DFT results

An O atom (in a molecule with no bond to the surface; bonded to C and Hf) of intact adsorbed Hf(MeCp)2Me(OMe) on amorphous SiO2 with 4.1 Si-CH3 groups/nm² (adsorbed at a surface density of 0.69 × 10¹⁴ per cm²) was studied in r2SCAN on r2SCAN+rVV10 geometries (remark: one small patch, and a learned potential made the glass), where its Q_Bader of O (ground state) equals -1.20 e, its Bader atomic charge q(O) in the core-hole final state, hole charge counted equals -0.70 e and its increase in the adsorbate's Bader electron population with the core hole (an overestimate of the charge transfer) equals 0.04.
Within r2SCAN on r2SCAN+rVV10 geometries, an O atom (in C4O4W; bonded to C; one of 2 alike) of the adsorbed product of the step W(CO)5* → W(CO)4* + CO* (earlier: W(CO)6 dissociates at its bond to CO) on bare Ru(0001) (coverage 0.99 per nm²) (remark: the product may have lower forms; a charge-transfer final state, so the main line may lie higher) is found to have a Bader atomic charge q(O) in the core-hole final state, hole charge counted of -0.72 e and an increase in the adsorbate's Bader electron population with the core hole (an overestimate of the charge transfer) of 0.92.
Within r²SCAN, the Sn_Hf-Si_Hf complex in baddeleyite-type hafnium oxide (in the q = -2 charge state) is found to have a Bader charge on a single O atom at 4.0 Å from the defect centre of -1.34 e, a Bader charge on a single O atom at 4.1 Å from the defect centre of -1.32 e and a Bader charge on a single Hf atom at 4.8 Å from the defect centre of 2.63 e.
An O atom (in C4H9O; bonded to C, and to Si of the surface) of reacted butanal (turned into C4H9O (with H from the slab, on Si)) on Si0.5Ge0.5(100)-(2×1), with one H on each dimer atom (coverage 0.82 per nm²) was studied in r2SCAN on r2SCAN+rVV10 geometries (remark: one random arrangement of the alloy; other products may be lower), where its Q_Bader of O (ground state) equals -1.39 e, its Bader atomic charge q(O) in the core-hole final state, hole charge counted equals -0.81 e and its increase in the adsorbate's Bader electron population with the core hole (an overestimate of the charge transfer) equals 0.22.
The V_O-N_O complex in tetragonal rutile tin dioxide (charge +1, atom: O with 3 Sn at 2.04 to 2.10 Å, 2.8 Å from the defect) was studied in r²SCAN, where its QTAIM atomic charge of O in the ground state equals -1.26 e and its Bader charge difference Δq of O (defective minus pristine crystal) equals 0.03 e.
The O_i-O_i complex in β-gallium oxide (charge -2, atom: O with 1 O at 1.43 Å and 2 Ga at 1.89 to 2.10 Å, part of the defect) was studied in r²SCAN, where its QTAIM atomic charge of O in the ground state equals -0.70 e.
A surface O atom (bonded to H and 2 Al, and to Ga of the adsorbate; donating 2 H bonds to O; 0.1 Å above the adsorbate-free surface's top heavy atom) beside intact adsorbed GaMe3 on hydroxyl-covered (0001) face of alpha-Al2O3 bearing 15.3 bridged OH groups per square nanometre (adsorbed at a surface density of 0.73 × 10¹⁴ per cm²) was studied in r2SCAN on r2SCAN+rVV10 geometries, where its Q_Bader of O (ground state) equals -1.48 e and its Bader atomic charge q(O) in the core-hole final state, hole charge counted equals -1.10 e.
Hf_In in c-indium oxide (In site (6 × O, 2.13–2.23 Å), q = +1) was studied in r²SCAN, where its ⟨q_Bader⟩ over 4 O atoms at 2.1 Å from the defect centre equals -1.31 e, its ⟨q_Bader⟩ over 2 O atoms at 2.2 Å from the defect centre equals -1.32 e, its ⟨q_Bader⟩ over 6 In atoms at 3.4 Å from the defect centre equals 1.93 e, its ⟨q_Bader⟩ over 2 O atoms at 3.8 Å from the defect centre equals -1.28 e and its Bader charge on a single In atom at 3.9 Å from the defect centre equals 1.94 e.
Within r2SCAN on r2SCAN+rVV10 geometries, a surface O atom (bonded to Si; accepting an H bond from N, accepting an H bond from O; level with the adsorbate-free surface's top heavy atom) beside reacted Sn(NMe2)4 (split into C6H19N3Sn (with H from the slab, on Si) and C2H6N (on Si)) on silicon (100) surface (2×1) whose dimers each carry one hydrogen atom and one OH group, with all the groups on the same side of the row (adsorbed at a surface density of 0.85 × 10¹⁴ per cm²) (remark: other products may be lower) is found to have a Q_Bader of O (ground state) of -1.51 e and a Bader atomic charge q(O) in the core-hole final state, hole charge counted of -0.89 e.
Within r²SCAN, F_O in C-type yttrium oxide (charge -1, atom: O with 4 Y at 2.21 to 2.30 Å and 1 F at 2.56 Å, 2.6 Å from the defect) is found to have a QTAIM atomic charge of O in the ground state of -1.46 e and a Bader charge difference Δq of O (defective minus pristine crystal) of 0.01 e.
A surface O atom (bonded to Ga and In, and to In of the adsorbate; 0.2 Å below the adsorbate-free surface's top heavy atom) beside intact adsorbed InCl3 on bare amorphous InGaZnO4 substrate (adsorbed at a surface density of 0.86 × 10¹⁴ per cm²) was studied in r2SCAN on r2SCAN+rVV10 geometries (remark: one small patch, and a learned potential made the glass), where its Q_Bader of O (ground state) equals -1.24 e and its Bader atomic charge q(O) in the core-hole final state, hole charge counted equals -0.77 e.
An O atom (bonded to C, and to 2 Mo of the surface) of intact adsorbed acetone on Mo(110)-(2×1)-O (θ = 1/2, 3-fold hollow sites) (adsorbed at a surface density of 0.89 × 10¹⁴ per cm²) was studied in r2SCAN on r2SCAN+rVV10 geometries, where its Q_Bader of O (ground state) equals -1.24 e, its Bader atomic charge q(O) in the core-hole final state, hole charge counted equals -0.80 e and its increase in the adsorbate's Bader electron population with the core hole (an overestimate of the charge transfer) equals 0.81.
Zr_i in monoclinic zirconia (P21/c) (charge 0, atom: O with 4 Zr at 2.14 to 2.22 Å, 2.2 Å from the defect) was studied in r²SCAN, where its QTAIM atomic charge of O in the ground state equals -1.36 e and its Bader charge difference Δq of O (defective minus pristine crystal) equals -0.06 e.
Y_Hf in HZO (Pc) (polar orthorhombic phase, alternating Hf/Zr (001) layers, charge state -1) was studied in r²SCAN, where its ⟨q_Bader⟩ over 2 O atoms at 2.2 Å from the defect centre equals -1.35 e, its ⟨q_Bader⟩ over 5 O atoms at 2.3 Å from the defect centre equals -1.34 e, its Bader charge on a single O atom at 3.2 Å from the defect centre equals -1.34 e, its ⟨q_Bader⟩ over 4 Zr atoms at 3.5 Å from the defect centre equals 2.67 e, its Bader charge on a single O atom at 3.5 Å from the defect centre equals -1.32 e and its Bader charge on a single Hf atom at 3.5 Å from the defect centre equals 2.65 e.
An O atom (in OS; bonded to S, and to Al of the surface) of reacted SOCl2 (split into OS (on Al and Ni) and 2 × Cl (on Al and Ni)) on clean NiAl(110) (adsorbed at a surface density of 1.08 × 10¹⁴ per cm²) was studied in r2SCAN on r2SCAN+rVV10 geometries (remark: other products may be lower), where its Q_Bader of O (ground state) equals -1.30 e, its Bader atomic charge q(O) in the core-hole final state, hole charge counted equals -0.82 e and its increase in the adsorbate's Bader electron population with the core hole (an overestimate of the charge transfer) equals 0.71.
Within r²SCAN, the Li_Zn-Ga_Zn complex in wurtzite zinc oxide (P63mc) (in the q = 0 charge state) is found to have a Bader charge on a single O atom at 1.1 Å from the defect centre of -1.30 e, a Bader charge on a single O atom at 2.1 Å from the defect centre of -1.29 e, a ⟨q_Bader⟩ over 2 O atoms at 2.5 Å from the defect centre of -1.29 e, a ⟨q_Bader⟩ over 2 Zn atoms at 2.8 Å from the defect centre of 1.28 e, a ⟨q_Bader⟩ over 2 O atoms at 3.1 Å from the defect centre of -1.29 e and a Bader charge on a single O atom at 3.3 Å from the defect centre of -1.29 e.
Within r²SCAN, O on C's site next to O on C's site in 4H-SiC (P63mc) (4H polytype, charge +2, on the C site with 4 Si at 1.88 to 1.90 Å, atom: O with 3 Si at 1.80 to 1.83 Å, part of the defect) is found to have a QTAIM atomic charge of O in the ground state of -1.70 e.
Within r²SCAN, N_O in hafnium silicate (I41/amd) (charge -1, atom: O with 1 Si at 1.64 Å and 2 Hf at 2.06 to 2.30 Å, 2.5 Å from the defect) is found to have a QTAIM atomic charge of O in the ground state of -1.48 e and a Bader charge difference Δq of O (defective minus pristine crystal) of 0.00 e.
An O atom (bonded to 4 Al at 1.82 to 2.08 Å; 3.1 Å into the amorphous Al2O3 from the electrode's outer plane) in a stack of amorphous Al2O3 MIM capacitor with Mo(110) electrodes was studied in r²SCAN (remark: one small model of the interface; the stack has a lower, rebuilt form), where its topological (Bader) charge of O in the ground state equals -1.74 e and its number of electrons gained by the core-ionized atom in bands within ~1 eV of EF equals -0.01.
Within r2SCAN on r2SCAN+rVV10 geometries, an O atom (bonded to H and P; one of 2 alike) of gaseous butylphosphonic acid (BuPO3H2) (single molecule in vacuum) is found to have a Q_Bader of O (ground state) of -1.41 e and a Bader atomic charge q(O) in the core-hole final state, hole charge counted of -0.85 e.
Within r²SCAN, the V_O-Si_Ge complex in tetragonal germanium dioxide (in the q = +2 charge state) is found to have a ⟨q_Bader⟩ over 2 O atoms at 4.6 Å from the defect centre of -1.29 e.
A surface O atom (bonded to Ti; accepting an H bond from N, accepting 2 H bonds from O; 0.3 Å below the adsorbate-free surface's top heavy atom) beside reacted SiMe3(NMe2) (turned into C5H16NSi (with H from the slab, with no bond to the surface)) on hydroxylated anatase TiO2(001) surface (4.7 terminal OH/nm²) (adsorbed at a surface density of 0.78 × 10¹⁴ per cm²) was studied in r2SCAN on r2SCAN+rVV10 geometries (remark: the real surface's full reconstruction is left out; other products may be lower), where its Q_Bader of O (ground state) equals -1.12 e and its Bader atomic charge q(O) in the core-hole final state, hole charge counted equals -0.70 e.
Within r²SCAN, the bound O–vacancy pair, with the vacancy on the Ti site, in TiAlN2 (I41/amd) (O next to 1 N and 1 Al, one Al atom moved from its own site to a site of Ti, host N displaced off the lattice sites) is found to have a Bader charge on O of -0.94 e and a QTAIM atomic basin volume of O of 9.3 Å³.
Within r²SCAN, the O_S-F_S complex in 2H-molybdenum disulfide (P63/mmc) (2H polytype, at the measured lattice, charge +1, atom: O with 3 Mo at 2.04 Å and 1 F at 2.38 Å, part of the defect) is found to have a QTAIM atomic charge of O in the ground state of -1.04 e.
The H_i-N_O complex in rock-salt magnesium oxide (charge 0, atom: O with 6 Mg at 2.02 to 2.12 Å, 3.7 Å from the defect) was studied in r²SCAN, where its QTAIM atomic charge of O in the ground state equals -1.67 e and its Bader charge difference Δq of O (defective minus pristine crystal) equals 0.00 e.